DFT results

Calculations on AsS3Sn (#12) with r2SCAN+rVV10 yield a directionally averaged hole effective mass (harmonic mean) of 0.665 m_0 and a median optical transition energy E_med of 4.105 eV.